First-principles data

AlGa2 (space group Fd-3m) by r2SCAN meta-GGA => ρ 5.160 g/cm3, ⟨d_NN⟩ 2.819 angstrom, unit-cell parameter a 7.539 angstrom, mean bond length between the Al site and its 16 nearest neighbours 3.160 angstrom